Computed values

| crystal | case | method | remark | result |
|---|---|---|---|---|
| non-crystalline Ga-Zn oxide of metal composition Ga:Zn = 2:1 | O atom (bonded to 2 Ga and 1 Zn; 3.40 Å from the defect) at interstitial H (charge +1; as a hydroxyl; nearest metals Zn at 2.4 Å, Ga at 2.4 Å, Ga at 2.6 Å, Zn at 2.6 Å and Ga at 2.8 Å) | r2SCAN | not checked against measurements; a learned potential made the glass; includes a lasting rearrangement of the glass; without the cell's charged background, about 0.2 eV higher per unit of positive charge; with the core hole its sign may differ | initial-state O 1s binding-energy shift (relative to its element's mean in the defect-free film) -0.09 eV; initial-state O 1s binding-energy shift (relative to the same atom without the defect) 0.05 eV |
| amorphous In-Ga-Zn-O (In:Ga:Zn = 2:1:3) | O atom (bonded to 2 In and 2 Zn; 3.60 Å from the defect) at interstitial H (charge +1; as a hydroxyl; nearest metals Zn at 2.4 Å, Ga at 2.4 Å, In at 2.4 Å, Zn at 2.6 Å and In at 2.7 Å) | r2SCAN | not checked against measurements; a learned potential made the glass; includes a lasting rearrangement of the glass; without the cell's charged background, about 0.2 eV higher per unit of positive charge; with the core hole its sign may differ | initial-state O 1s binding-energy shift (relative to its element's mean in the defect-free film) -0.02 eV; initial-state O 1s binding-energy shift (relative to the same atom without the defect) 0.32 eV |
| amorphous InGaZnO4 of low density (5.24 g/cm³) | O atom (bonded to 2 In and 1 Zn; 3.98 Å from the defect) at interstitial H (charge +1; as a hydroxyl; nearest metals Zn at 2.4 Å, Zn at 2.4 Å, Zn at 2.7 Å, In at 2.8 Å and Ga at 2.9 Å) | r2SCAN | not checked against measurements; a learned potential made the glass; includes a lasting rearrangement of the glass; without the cell's charged background, about 0.2 eV higher per unit of positive charge; with the core hole its sign may differ | initial-state O 1s binding-energy shift (relative to its element's mean in the defect-free film) -0.80 eV; initial-state O 1s binding-energy shift (relative to the same atom without the defect) -0.54 eV |
| amorphous In-Ga-Zn oxide (In:Ga:Zn = 4:2:3) | O atom (bonded to 2 In and 1 Ga; 2.80 Å from the defect) at an O vacancy (charge +2; the missing O was bonded to 4 In; nearest metals In at 2.3 Å, In at 2.5 Å, In at 2.6 Å, Zn at 3.2 Å and In at 3.4 Å) | r2SCAN | not checked against measurements; a learned potential made the glass; without the cell's charged background, about 0.2 eV higher per unit of positive charge; with the core hole its sign may differ | initial-state O 1s binding-energy shift (relative to its element's mean in the defect-free film) 0.32 eV; initial-state O 1s binding-energy shift (relative to the same atom without the defect) 0.20 eV |
| amorphous In-Zn oxide (In:Zn = 5:1) | O atom (bonded to 3 In; 3.28 Å from the defect) at an O vacancy (charge +2; the missing O was bonded to 3 In and 1 Zn; nearest metals In at 2.2 Å, In at 2.3 Å, Zn at 2.7 Å, In at 2.7 Å and In at 3.4 Å) | r2SCAN | not checked against measurements; a learned potential made the glass; without the cell's charged background, about 0.2 eV higher per unit of positive charge; with the core hole its sign may differ | initial-state O 1s binding-energy shift (relative to its element's mean in the defect-free film) -0.19 eV; initial-state O 1s binding-energy shift (relative to the same atom without the defect) 0.04 eV |
| non-crystalline In-Ga oxide of metal composition In:Ga = 1:5 | O atom (neighbours Ga at 1.83 Å (which has 4 O), Ga at 1.95 Å (5 O), In at 2.07 Å (4 O); 2.74 Å from the defect) at an O vacancy (charge +2; the missing O was bonded to 1 In and 2 Ga; nearest metals Ga at 2.2 Å, Ga at 2.4 Å, Ga at 2.8 Å, Ga at 2.8 Å and In at 2.9 Å) | r2SCAN | not checked against measurements; a learned potential made the glass; without the cell's charged background, about 0.2 eV higher per unit of positive charge; with the core hole its sign may differ | initial-state O 1s binding-energy shift (relative to its element's mean in the defect-free film) 0.48 eV; initial-state O 1s binding-energy shift (relative to the same atom without the defect) 0.83 eV |
| Ga$_2$O$_3$ in the amorphous state | O atom (neighbours Ga at 1.84 Å (which has 4 O), Ga at 1.87 Å (4 O), Ga at 1.94 Å (4 O)), undefected host, quenched structure no. 7 | r2SCAN | not checked against measurements; a learned potential made the glass | initial-state O 1s binding-energy shift (relative to its element's mean in the defect-free film) 0.79 eV |
| non-crystalline In-Ga oxide of metal composition In:Ga = 3:1 | O atom (bonded to 2 In and 1 Ga; 3.17 Å from the defect) at interstitial H (charge -1; as H on metal; nearest metals In at 1.8 Å, In at 2.1 Å, In at 2.8 Å, In at 2.9 Å and In at 3.5 Å) | r2SCAN | not checked against measurements; a learned potential made the glass; usually not the lowest form at this charge; without the cell's charged background, about 0.2 eV higher per unit of positive charge; with the core hole its sign may differ | initial-state O 1s binding-energy shift (relative to its element's mean in the defect-free film) -0.06 eV; initial-state O 1s binding-energy shift (relative to the same atom without the defect) -0.17 eV |
| amorphous In-Ga-Zn-O (In:Ga:Zn = 1:4:1) | O atom (of a hydroxyl; neighbours Ga at 1.97 Å (which has 4 O), Ga at 2.04 Å (4 O), Zn at 2.09 Å (4 O); H at 1.002 Å; 1.0 Å from the defect) at interstitial H (charge -1; as a hydroxyl; nearest metals Ga at 2.3 Å, Zn at 2.6 Å, Ga at 2.6 Å, In at 2.8 Å and Zn at 2.9 Å) | r2SCAN | not checked against measurements; a learned potential made the glass; metals trap two of the electrons, and in HSE06 such forms are almost never as stable as charge +1; includes a lasting rearrangement of the glass; without the cell's charged background, about 0.2 eV higher per unit of positive charge; with the core hole its sign may differ | initial-state O 1s binding-energy shift (relative to its element's mean in the defect-free film) 1.63 eV; initial-state O 1s binding-energy shift (relative to the same atom without the defect) 1.16 eV |
| amorphous In-Ga-Zn-O (In:Ga:Zn = 3:2:1) | O atom (bonded to 2 In and 1 Ga; 3.11 Å from the defect) at an O vacancy (charge +2; the missing O was bonded to 1 In and 2 Ga; nearest metals In at 2.2 Å, Ga at 2.4 Å, Ga at 3.2 Å, In at 3.7 Å and Ga at 3.8 Å) | r2SCAN | not checked against measurements; a learned potential made the glass; without the cell's charged background, about 0.2 eV higher per unit of positive charge; with the core hole its sign may differ | initial-state O 1s binding-energy shift (relative to its element's mean in the defect-free film) -0.22 eV; initial-state O 1s binding-energy shift (relative to the same atom without the defect) 0.05 eV |
| amorphous In-Ga-Zn-O (In:Ga:Zn = 1:1:4) | O atom (bonded to 2 Ga and 1 Zn; 3.22 Å from the defect) at an O vacancy (charge +2; the missing O was bonded to 1 Ga and 2 Zn; nearest metals Zn at 2.1 Å, Zn at 2.3 Å, Ga at 2.9 Å, Zn at 3.1 Å and Zn at 3.2 Å) | r2SCAN | not checked against measurements; a learned potential made the glass; without the cell's charged background, about 0.2 eV higher per unit of positive charge; with the core hole its sign may differ | initial-state O 1s binding-energy shift (relative to its element's mean in the defect-free film) 0.46 eV; initial-state O 1s binding-energy shift (relative to the same atom without the defect) 0.19 eV |
| non-crystalline Ga-Zn oxide of metal composition Ga:Zn = 1:5 | O atom (bonded to 4 Zn; 2.65 Å from the defect) at interstitial H (charge -1; as H on metal; nearest metals Zn at 1.7 Å, Zn at 1.7 Å, Zn at 2.2 Å, Zn at 2.8 Å and Zn at 3.4 Å) | r2SCAN | not checked against measurements; a learned potential made the glass; usually not the lowest form at this charge; without the cell's charged background, about 0.2 eV higher per unit of positive charge; with the core hole its sign may differ | initial-state O 1s binding-energy shift (relative to its element's mean in the defect-free film) -0.47 eV; initial-state O 1s binding-energy shift (relative to the same atom without the defect) -0.35 eV |
| amorphous In-Ga-Zn-O (In:Ga:Zn = 1:1:2) | O atom (bonded to 1 In, 1 Ga and 1 Zn; 3.69 Å from the defect) at interstitial H (charge +1; as a hydroxyl; nearest metals Zn at 2.4 Å, Zn at 2.6 Å, Zn at 2.8 Å, Ga at 2.9 Å and In at 3.0 Å) | r2SCAN | not checked against measurements; a learned potential made the glass; includes a lasting rearrangement of the glass; without the cell's charged background, about 0.2 eV higher per unit of positive charge; with the core hole its sign may differ | initial-state O 1s binding-energy shift (relative to its element's mean in the defect-free film) -0.21 eV; initial-state O 1s binding-energy shift (relative to the same atom without the defect) 0.12 eV |
| non-crystalline In-Ga oxide of metal composition In:Ga = 1:1 | O atom (bonded to 2 In and 1 Ga; 3.70 Å from the defect) at an O vacancy (charge +2; the missing O was bonded to 3 In and 1 Ga; nearest metals In at 2.4 Å, In at 2.5 Å, Ga at 2.7 Å, In at 2.7 Å and Ga at 3.2 Å) | r2SCAN | not checked against measurements; a learned potential made the glass; the structure isn't a minimum in HSE06; without the cell's charged background, about 0.2 eV higher per unit of positive charge; with the core hole its sign may differ | initial-state O 1s binding-energy shift (relative to its element's mean in the defect-free film) -0.29 eV; initial-state O 1s binding-energy shift (relative to the same atom without the defect) 0.21 eV |
| amorphous In-Ga-Zn-O (In:Ga:Zn = 1:2:1) | O atom (bonded to 1 In and 2 Ga; 2.17 Å from the defect) at interstitial H (charge -1; as H on metal; nearest metals In at 1.7 Å, Ga at 2.5 Å, Ga at 3.1 Å, Ga at 3.1 Å and In at 3.2 Å) | r2SCAN | not checked against measurements; a learned potential made the glass; usually not the lowest form at this charge; without the cell's charged background, about 0.2 eV higher per unit of positive charge; with the core hole its sign may differ | initial-state O 1s binding-energy shift (relative to its element's mean in the defect-free film) -0.16 eV; initial-state O 1s binding-energy shift (relative to the same atom without the defect) -0.44 eV |
| non-crystalline In-Ga oxide of metal composition In:Ga = 2:1 | O atom (bonded to 2 In and 1 Ga; 3.38 Å from the defect) at an O vacancy with one H 2.8 Å away (charge -1; as H on metal; the missing O was bonded to 2 In and 2 Ga; the metals nearest to the vacant site are In at 1.8 Å, Ga at 1.9 Å, In at 2.2 Å, Ga at 2.5 Å and Ga at 3.6 Å) | r2SCAN | not checked against measurements; a learned potential made the glass; metals trap two of the electrons, and in HSE06 such forms are almost never as stable as charge +1; includes a lasting rearrangement of the glass; without the cell's charged background, about 0.2 eV higher per unit of positive charge; with the core hole its sign may differ | initial-state O 1s binding-energy shift (relative to its element's mean in the defect-free film) -0.31 eV; initial-state O 1s binding-energy shift (relative to the same atom without the defect) -0.06 eV |
| non-crystalline In-Zn oxide of metal composition In:Zn = 1:2 | O atom (bonded to 1 In and 3 Zn; to 4 Zn without the defect; 2.74 Å from the defect) at interstitial H (charge -1; as H on metal; nearest metals Zn at 1.6 Å, In at 2.2 Å, Zn at 2.4 Å, In at 3.1 Å and Zn at 3.1 Å) | r2SCAN | not checked against measurements; a learned potential made the glass; usually not the lowest form at this charge; without the cell's charged background, about 0.2 eV higher per unit of positive charge; with the core hole its sign may differ | initial-state O 1s binding-energy shift (relative to its element's mean in the defect-free film) -0.09 eV; initial-state O 1s binding-energy shift (relative to the same atom without the defect) 0.16 eV |
| non-crystalline Ga-Zn oxide of metal composition Ga:Zn = 1:2 | O atom (bonded to 3 Zn; 3.07 Å from the defect) at interstitial H (charge -1; as H on metal; nearest metals Zn at 1.7 Å, Zn at 1.8 Å, Zn at 2.7 Å, Zn at 3.0 Å and Zn at 3.3 Å) | r2SCAN | not checked against measurements; a learned potential made the glass; usually not the lowest form at this charge; includes a lasting rearrangement of the glass; without the cell's charged background, about 0.2 eV higher per unit of positive charge; with the core hole its sign may differ | initial-state O 1s binding-energy shift (relative to its element's mean in the defect-free film) -0.52 eV; initial-state O 1s binding-energy shift (relative to the same atom without the defect) -0.04 eV |
| non-crystalline Ga-Zn oxide of metal composition Ga:Zn = 1:1 | O atom (neighbours Ga at 1.80 Å (which has 4 O), Zn at 1.98 Å (4 O), Ga at 2.02 Å (5 O)), undefected host, quenched structure no. 6 | r2SCAN | not checked against measurements; a learned potential made the glass | initial-state O 1s binding-energy shift (relative to its element's mean in the defect-free film) -0.52 eV |
| amorphous In-Ga-Zn-O (In:Ga:Zn = 3:1:2) | O atom (bonded to 3 In and 1 Zn; 3.06 Å from the defect) at interstitial H (charge -1; as H on metal; nearest metals Zn at 1.7 Å, In at 1.8 Å, In at 2.8 Å, In at 2.8 Å and Ga at 3.4 Å) | r2SCAN | not checked against measurements; a learned potential made the glass; usually not the lowest form at this charge; without the cell's charged background, about 0.2 eV higher per unit of positive charge; with the core hole its sign may differ | initial-state O 1s binding-energy shift (relative to its element's mean in the defect-free film) -0.22 eV; initial-state O 1s binding-energy shift (relative to the same atom without the defect) -0.03 eV |
| amorphous In-Ga-Zn-O (In:Ga:Zn = 2:1:1) | O atom (bonded to 1 In and 3 Zn; 3.26 Å from the defect) at interstitial H (charge -1; as a hydroxyl; nearest metals Ga at 2.2 Å, Zn at 2.3 Å, In at 2.4 Å, In at 3.0 Å and In at 3.0 Å) | r2SCAN | not checked against measurements; a learned potential made the glass; it may ionize in a larger cell; metals trap two of the electrons, and in HSE06 such forms are almost never as stable as charge +1; without the cell's charged background, about 0.2 eV higher per unit of positive charge; with the core hole its sign may differ | initial-state O 1s binding-energy shift (relative to its element's mean in the defect-free film) 0.27 eV; initial-state O 1s binding-energy shift (relative to the same atom without the defect) 0.04 eV |
| amorphous In-Ga-Zn-O (In:Ga:Zn = 5:1:3) | O atom (bonded to 3 In and 1 Ga; to 2 In and 1 Ga without the defect; 3.52 Å from the defect) at interstitial H (charge -1; as a hydroxyl; nearest metals Zn at 2.6 Å, Zn at 2.6 Å, In at 2.6 Å, In at 2.6 Å and Ga at 2.7 Å) | r2SCAN | not checked against measurements; a learned potential made the glass; metals trap two of the electrons, and in HSE06 such forms are almost never as stable as charge +1; includes a lasting rearrangement of the glass; without the cell's charged background, about 0.2 eV higher per unit of positive charge; with the core hole its sign may differ | initial-state O 1s binding-energy shift (relative to its element's mean in the defect-free film) 0.14 eV; initial-state O 1s binding-energy shift (relative to the same atom without the defect) -0.01 eV |
| amorphous Ga-Zn oxide (Ga:Zn = 5:1) | O atom (bonded to 3 Ga; 3.32 Å from the defect) at an O vacancy (charge 0; the missing O was bonded to 3 Ga; nearest metals Ga at 1.5 Å, Ga at 1.5 Å, Ga at 2.0 Å, Ga at 3.2 Å and Zn at 3.3 Å) | r2SCAN | not checked against measurements; a learned potential made the glass; with the core hole its sign may differ | initial-state O 1s binding-energy shift (relative to its element's mean in the defect-free film) 0.53 eV; initial-state O 1s binding-energy shift (relative to the same atom without the defect) 0.26 eV |
| amorphous In-Ga-Zn-O (In:Ga:Zn = 2:3:1) | O atom (bonded to 1 In and 2 Ga; 3.61 Å from the defect) at an O vacancy holding one H (charge -1; as H on metal; the missing O was bonded to 2 In and 2 Ga; nearest metals Ga at 1.8 Å, In at 2.4 Å, Ga at 2.5 Å, In at 3.1 Å and In at 3.3 Å) | r2SCAN | not checked against measurements; a learned potential made the glass; it may ionize in a larger cell; metals trap two of the electrons, and in HSE06 such forms are almost never as stable as charge +1; without the cell's charged background, about 0.2 eV higher per unit of positive charge; with the core hole its sign may differ | initial-state O 1s binding-energy shift (relative to its element's mean in the defect-free film) -0.64 eV; initial-state O 1s binding-energy shift (relative to the same atom without the defect) -0.01 eV |